DFT results

Compound, Space group, Theory, Result
Li2HoBiS4, P2/m, DFT (r2SCAN), Li–S nearest-neighbor distance 2.70 Å; Ho–S nearest-neighbor distance 2.73 Å; Bi–S nearest-neighbor distance 2.80 Å
orthorhombic CsCuO2, "Cmcm, No. 63", hybrid DFT (HSE06), calculated direct band gap 3.29 eV; calculated band gap with SOC 3.02 eV